PBE+D3 run on rhombohedral AlCu (R-3m) finished: computed band gap = 0.0 eV [experiment: AlCu (body-centered orthorhombic): band gap = 0 eV (metallic, no gap)]